| compound | space group | system | functional | remark | result |
|---|---|---|---|---|---|
| α-Ga2O3 | R-3c | interstitial Mn | DD-RSH-CAM | a lower state may be missing; a further charge may be stable; this method missed its lab check | lowest stable charge state 0.00 e |
| HfC | Fm$\bar{3}$m | zirconium diffusion by exchange with a vacancy, Hf-substitutional, in a pair with V_Hf, rich limits at Δμ$_i$ = 0 or zero vacancy formation energy, whichever is reached first, without other compounds | optB86b-vdW on r2SCAN geometries | the same calculation in r2SCAN missed its lab check; a lower path may be missing; diffusion in real samples may be far faster | activation energy for diffusion including vacancy formation in the hafnium-rich limit 13.12 eV; activation energy for diffusion including vacancy formation in the carbon-rich limit 11.70 eV |
| baddeleyite (ZrO$_2$) | - | silicon-silicon pair (Si$_\text{Zr}$–Si$_\text{Zr}$), charge -1, spin 1/2, about C1 symmetry, nucleus: Si with 4 O at 1.64 to 1.67 Å, part of the defect, 5.87 Å from the atom with the most spin | r2SCAN on HSE06 geometries | this charge is never the stable one | spin-up minus spin-down electron count in the atom's Voronoi cell 0.000 electrons |
| SiO$_2$ on the basal planes of 4H-SiC | - | C atom (bonded to 4 Si at 1.86 to 1.93 Å; 2.1 Å from the defect's centre; 6.3 Å into the 4H-SiC from the interface at the Si face (0001) of 4H-SiC) at a Si vacancy (charge -2; 5.8 Å into the 4H-SiC from the interface at the Si face (0001) of 4H-SiC) in a stack | PBEsol ΔSCF on HSE06 geometries | atoms' shifts narrowly missed their lab check; one small model of the interface | defect-induced shift in the C 1s binding energy of the same atom -1.18 eV; ΔE$_B$^initial(C 1s) vs. the same atom without the defect -1.11 eV; final-state term of ΔE$_B$(C 1s) relative to the same atom in the defect-free model -0.07 eV |
| amorphous In-Ga oxide (In:Ga = 1:2) | - | O atom (bonded to 1 In and 2 Ga; 2.75 Å from the defect) at an O vacancy holding one H (charge -1; as H on metal; the missing O was bonded to 1 In and 2 Ga; nearest metals Ga at 1.5 Å, In at 1.6 Å, Ga at 2.3 Å, Ga at 3.3 Å and In at 3.4 Å) | r²SCAN | such values missed their lab check; a learned potential made the glass; metals trap two of the electrons, and in HSE06 such forms are almost never as stable as charge +1 | C_Q(¹⁷O) 5.07 MHz; asymmetry η$_Q$ of the quadrupole coupling tensor 0.71 |
| β-Si3N4(0001) with 6.0 NH2 and 6.0 NH per nm² | - | band of the free N-H stretch of hydrogen-bonded NH2 bonded to Hf and Si (one mode per cell) at the reacting site before the step N-HfCl(NH2)2* + NH3 → N-Hf(NH2)3* + HCl (earlier: HfCl4 binds at N-H and loses Cl as HCl, then NH3 replaces the grafted group's Cl with NH2, releasing HCl (twice)), 1.5 nm² cell | GGA-PBEsol | not checked against measurements; rough, from few k-points | infrared intensity per cell, sum of the two in-plane polarizations 27 km/mol |
| one Ga atom on suspended single-layer 1H-MoSe$_2$ with one O substituting for Se on the upper side | - | - | RPBE on r2SCAN+rVV10 geometries | the same calculation in r2SCAN+rVV10 missed its lab check | adsorption energy at the most stable site, relative to the isolated atom (positive = bound) 0.97 eV; transition-state energy for penetration relative to the free atom 2.84 eV; most favorable site energy, adatom on the perfect sheet as reference -0.39 eV; E$_{TS}$ for penetration vs. adatom on the pristine sheet 3.42 eV |
| gaseous Co(CO)2(NO)(thf)⁺ | - | doublet, cation of: dicarbonyl(nitrosyl)(tetrahydrofuran)cobalt | ωB97X-D3(BJ) | - | largest C–Co–N bond angle 108 °; narrowest C–Co–O angle 102 °; largest C–Co–O bond angle 115 °; angle N-Co-O 127 ° |
| perovskite SrTiO3 with 2 Ba for Sr and 2 Zr for Ti in 8 formula units | - | one quasi-random cell, stress-free, space group Cc, pseudocubic axes a ≤ b ≤ c | GGA-PBEsol | not checked against measurements | lattice parameter a 3.965 angstrom; b-axis length 3.965 angstrom; lattice parameter c 3.994 angstrom; cell volume per formula unit 62.78 Å^3; ⟨B–X–B⟩ angle (B = octahedral cation, X = bridging anion) 166.6 °; largest absolute difference between a cell angle and 90° 0.2 ° |
| hydroxylated α-Al$_2$O$_3$(0001) surface with 15.3 bridging OH groups per nm² | - | loss peak (mostly the antisymmetric C-H stretch of CH3 bonded to N) in the infrared difference spectrum (after less before, reacting groups only, field normal to the surface, 20 cm-1 line width) of the step O-H* + O-SiMe2(NMe2)* → (O)2SiMe2* + HNMe2 (earlier: SiMe2(NMe2)2 binds at O-H and loses NMe2 as HNMe2), in-plane cell area of 1.4 nm² | r2SCAN+rVV10 | such values missed their lab check in r2SCAN+rVV10; the product may have lower forms | harmonic normal-mode frequency 2986 cm-1 |
| reaction Ru(cymene)(tmm)* → Ru(cyclo[C(CH(CH3)2)CHCHC(CH2)CHCH])(tmm)* + H* on Ru(0001) precovered with 1.9 tmm per nm² | - | 1.59 nm² cell, cymene: p-cymene, tmm: trimethylenemethane | harmonic transition-state theory on r2SCAN+rVV10//rev-vdW-DF2 | the same calculation in rev-vdW-DF2 missed its lab check on clean surfaces' barriers; the barrier may be too high, as the path starts above the reactants' lowest state; any barrier to entering the layer is left out; may be too fast, as any rise to the separated fragments isn't counted | log10 of the probability of reaction per impinging gas molecule at 300 °C, provided the layer does not block it 0.0 |
| hydroxylated monoclinic HfO2(-111), with 2.3 terminal OH, 2.3 bridging OH and 2.3 H2O per nm² | - | surface O atom (bonded to 2 H and Hf; donating an H bond to Cl; 0.2 Å above the adsorbate-free surface's top heavy atom; one of 2 alike) beside reacted SiCl4 (split into Cl3Si (on Hf and O) and Cl (with no bond to the surface)), coverage 0.76 per nm² | r2SCAN ΔSCF on r2SCAN+rVV10 geometries | its lab check passed, but had no case like this; other products may be lower | O 1s core-level binding energy (CLBE, from the surface's pre-adsorption vacuum level, aligned to one measured peak) 537.90 eV; E$_B$(O 1s) − E$_B$(substrate O 1s) 3.16 eV; initial-state contribution to the O 1s core-level shift relative to the substrate peak 1.54 eV; final-state component of the O 1s CLS (referenced to the substrate line) 1.62 eV |
| germanium vacancy (V_Ge) in the vicinity of the Ge(001)-Al$_2$O$_3$ interface | - | Ge region, 3.3 Å from its upper (001) boundary with Al$_2$O$_3$ (interface no. 1), 4 Ge in the site's first coordination shell | HISS | one site in one model; one charge is only metastable; not converged with the cell's size; the same calculation in HSE06 missed its lab check | defect level (-3/-4) above E$_V$ of germanium 1.24 eV |
| GaN (P63mc) at a doping level of 2.7×10²¹ cm⁻³ (6.25% substitution of Ga by Hf) | - | neutral dopants in a periodic supercell, undoped r2SCAN lattice parameters, without SOC | LAK on r2SCAN geometries | the same calculation in HSE06 missed its lab check; the Fermi level is uncertain | Fermi energy referenced to the VBM 4.510 eV; doping-induced increase in optical bandgap 2.127 eV |
| rutile SnO$_2$ | P4$_2$/mnm | antimony-zinc pair (Sb$_\text{Sn}$–Zn$_\text{Sn}$), charge 0, spin 1/2, about Cs symmetry, nucleus: Zn with 6 O at 2.05 to 2.27 Å, part of the defect, 2.27 Å from the atom with the most spin | PBEsol on HSE06 geometries | the isotropic part lacks core polarization | ⁶⁷Zn Fermi contact parameter a -6.74 MHz; ⁶⁷Zn dipolar hyperfine coupling T (A∥ = a$_{iso}$ + 2T) -0.08 MHz |
| 4H-SiC | P6$_3$mc | magnesium-phosphorus pair (Mg$_\text{Si}$–P$_\text{C}$), on the quasi-cubic site of C and the quasi-cubic site of Si, net spin 3 μB at charge +2 and 2 μB at charge +1 | DD-r2SCAN | the spin is unsure | (+/2+) charge transition level above the VBM 0.22 eV; (+/2+) charge transition level below the CBM 3.28 eV |